DFT results

With HSE, we obtain for the (001) surface of La2NiS (space group Cmcm) (4.1 Å film) (remark: doubtful: it includes the strain energy of another functional's geometry) a surface energy σ of 0.97 J/m^2.
With EAM (force field), we obtain for the Fe4Pt3Ni (110) surface (space group P4/mmm, no. 123) (3.8 Å thick layer) a surface energy σ of 2.52 J/m^2.
Calculations on the (010) surface of Au3GaSn (space group P21/m) (4.2 Å film) with WC (remark: doubtful: it includes the strain energy of another functional's geometry) yield a surface energy σ of 0.86 J/m^2.
With DFT-LDA, we obtain for the molybdenum monoarsenide (11-20) surface (space group P-6m2, no. 187) (6.6 Å thick layer) (remark: doubtful: it includes the strain energy of another functional's geometry) a surface energy σ of 2.16 J/m^2.
Calculations on the Zr2Ni3CuGa2 (11-20) surface (space group P3m1, no. 156) (4.1 Å thick layer) with SevenNet-0 (machine-learned potential) yield a surface energy σ of 1.51 J/m^2.
With r²SCAN+D3(BJ)-ATM, we obtain for the InAl3BAs5 (11-20) surface (space group R3m, no. 160) (7.9 Å thick layer) a surface energy σ of 0.68 J/m^2.
With HSE, we obtain for the MgPd3P (010) surface (space group P2_1/m, no. 11) (5.9 Å thick layer) (remark: doubtful: it includes the strain energy of another functional's geometry) a surface energy σ of 1.03 J/m^2.
With r²SCAN, we obtain for the (0001) surface of CdO (space group P63/m) (3.7 Å film) a surface energy σ of 0.67 J/m^2. Measurements on CdO (Fm-3m) find a mean surface energy of 0.5 J/m² (rough surface enthalpy from heat of dissolution of powder, heat of solution calorimetry).
Calculations on the Ga2AlSb3 (100) surface (space group Cmc2_1, no. 36) (19.4 Å thick layer) with GGA-PBEsol yield a surface energy σ of 0.49 J/m^2.
With r²SCAN, we obtain for the Sc3Ir2Co (010) surface (space group Cmmm, no. 65) (13.4 Å thick layer) a surface energy σ of 2.02 J/m^2.
Calculations on the Ca4Pt3 (10-11) surface (space group R-3m, no. 166) (4.1 Å thick layer) with r²SCAN yield a surface energy σ of 0.78 J/m^2.
Calculations on the Ca3ZrPd4 (110) surface (space group P4/mmm, no. 123) (4.8 Å thick layer) with MACE-MPA-0 (machine-learned potential) yield a surface energy σ of 0.71 J/m^2.
Calculations on the MgLa2 (110) surface (space group P4/mmm, no. 123) (10.6 Å thick layer) with r²SCAN yield a surface energy σ of 0.77 J/m^2.
Calculations on the WCo3Al2 (101) surface (space group P4/mmm, no. 123) (10.5 Å thick layer) with PET-OMat-S (machine-learned potential) yield a surface energy σ of 2.68 J/m^2.
Calculations on the CuCoS2 (11-20) surface (space group R-3m, no. 166) (8.3 Å thick layer) with r²SCAN yield a surface energy σ of 0.85 J/m^2.
With PET-MAD-S 1.6 (machine-learned potential), we obtain for the FrCdI3 (001) surface (space group C2/m, no. 12) (12.2 Å thick layer) a surface energy σ of 0.07 J/m^2.